First-principles data

At the rev-vdW-DF2 level, Cu substituting for one N atom in the outermost layer of the TiN(100) surface (copper relaxes away from the ideal site) shows a Cu z-coordinate relative to the top atoms of the clean slab (positive towards vacuum) of 1.29 Å, a displacement Δr of Cu from its nominal lattice site of 1.29 Å, a shortest Cu–Ti distance of 2.65 Å, a net charge on copper (Bader partitioning) of -0.70 e and a largest atomic displacement in the host lattice of 0.14 Å.